formula	space group	case	theory	remark	result	lab value
Re₄₇Sn	P6̄2m	-	r2SCAN meta-GGA	-	formation energy 0.03 eV per atom	-
RbSnBr₃	Cmc2₁	H interstitial	r2SCAN+rVV10, against HSE06's band edges	-	defect's donor level, below the conduction-band bottom 1.63 eV; defect's acceptor level, above the valence-band top 1.02 eV; defect's deepest level, from the nearer band edge 1.02 eV	-
PbVO₃Cl	P2₁/c	-	r2SCAN+rVV10	-	density 6.13 g/cm³; energy above competing phases 41 meV/atom; cohesive energy 5.08 eV/atom	-
Tl₃ZnF₅	P1	-	r2SCAN meta-GGA	-	density 7.60 g/cm³; cohesive energy 3.45 eV/atom	-
ScIr₃B(110) surface	Pm3̄m	-	r2SCAN meta-GGA	-	surface energy 2.44 J/m²	-
ZnSc2Al2O7	R3m	(10-14) surface	r2SCAN meta-GGA	-	surface energy 1.44 J/m²	-
NaNi₂MnO₆	C2	neutral O-site vacancy, O-rich	r2SCAN+U	-	formation energy 1.89 eV	-
Na₂SnTeO₆	P3̄1c	-	HSE06 hybrid DFT	-	calculated band gap 4.28 eV	-
K₂Li₆Pd	R3̄m	-	r2SCAN+rVV10	-	volume 29.1 Å³ per atom	-
Th₃ZrO₈	Pm3̄m	-	HSE06 hybrid DFT	-	calculated band gap 5.12 eV	-
K3LuI6	C2	-	r2SCAN+rVV10	-	magnetic moment 0.00 μB per atom	-
Be4WO7	P63mc	-	r2SCAN meta-GGA	-	density 5.04 g/cm³; energy above competing phases 30 meV/atom; cohesive energy 6.31 eV/atom	-
NaCa₂YO₄	I4/mmm	-	r2SCAN meta-GGA	-	formation energy -3.13 eV per atom	-
beryllium-doped GaSb with a dopant concentration of 10^18.3 cm⁻³, annealed at 400 °C after growth at 700 °C, an anion share of 1 and a hydrogen partial pressure of 10^−1 bar	-	-	VASP (PBEsol with hybrid band edges)	-	log10 of the holes per cm³ 18.39; acceptor level 0.0101 eV; log10 of the compensating charge per cm³ 15.98; supersaturation -0.740 eV	-
half-Heusler HfNiPb(100) surface	-	NM calculation	r2SCAN+rVV10	may be polar	surface energy 2.13 J/m²	-
Zr₁₂P₁₃Se₁₁	Pmm2	-	r2SCAN meta-GGA	-	formation energy -1.28 eV per atom	-
ThTe₂	P3̄m1	-	DFT (PBEsol)	-	volume 38.7 Å³ per atom	-
LiBeSi3N5	P21	-	DD-r2SCANH	-	calculated band gap 7.34 eV	-
Mn3Fe6Ga3Ge2	Cmcm	-	r2SCAN meta-GGA	-	largest atomic moment 3.47 μB; magnetisation 1.55 T; size of the spin polarisation at Fermi level 25 %; lead of parallel spins over the best other order 5 meV per magnetic atom	-
MoTe₂ doped to 10^15.8 cm⁻³ with arsenic and grown at 800 °C with the anion chemical potential a fraction 0.4 of the way from the anion-poor to the anion-rich limit	-	-	VASP (PBEsol with hybrid band edges)	in holes, at the solubility limit	log10 of the doping limit per cm³ 17.83	-
dielectric stack of 2.3 nm HfO₂ over 0.5 nm SiO₂ topped with WC and containing 1 capping-plane aluminum and 3 oxygen-plane nitrogen atoms	-	-	DFT (PBE)	-	work of separation 6.97 J/m²	-
WS₂ doped to 10^20.4 cm⁻³ with tantalum and grown at 900 °C with the anion chemical potential a fraction 0.45 of the way from the anion-poor to the anion-rich limit	-	-	VASP (PBEsol with hybrid band edges)	-	log10 of the holes per cm³ 19.49; log10 of the solubility per cm³ 20.51; supersaturation -0.182 eV	-
hexagonal La2O2S	P-3m1	-	G0W0 with spin-orbit coupling	-	calculated band gap 4.64 eV	-
Ba₂FeNbO₆	Fm3̄m	pair: Fe Nb	a learned potential, in random cells that it relaxed and DFT didn't	-	ordering energy by a learned potential, in cells that it relaxed and DFT didn't 11 meV per atom	-
HO–Si–S–Si(O)(O)–OCH₃ surface dimer under +0.5% strain	-	-	DFT (PBE)	-	strain and crowding energy 0.58 eV per dimer; ionisation energy 3.93 eV	-
dilute In in Ag (480 °C, −1.5 GPa)	-	-	VASP (PBE)	positive pressure is hydrostatic tension	solute-vacancy binding energy 0.0965 eV; exchange barrier 0.407 eV; attempt frequency 1.70 THz; log10 of the solute's D in cm²/s -12.07	-
Rh₂In₂Sn(011̄1) surface	P3̄m1	-	RPBE	-	adsorption energy of C by RPBE 3.62 eV; adsorption energy of CH3 by RPBE 1.05 eV; adsorption energy of C less that of CH3 by RPBE 2.57 eV	-
LaIrZn(210) surface	Pnma	-	PET-MAD	-	adsorption energy of whole CH4 by a learned potential, which relaxed the structures -0.33 eV	-
NaInO2	R-3m	-	r2SCAN meta-GGA	-	formation energy -1.88 eV per atom	-
CoRuP	Pnma	-	DFT (PBEsol)	-	density 9.38 g/cm³; states at Fermi level 1.12 per eV per atom	-
BiBr3	C2/m	(111) surface	r2SCAN+D4	-	surface energy 0.17 J/m²	-
Ba₃As₂	Cmcm	-	r2SCAN+rVV10	-	density 4.72 g/cm³; energy above competing phases 397 meV/atom; cohesive energy 3.52 eV/atom	Ba3As2 (phase not stated): density 4.1 g/cm³ (288 K)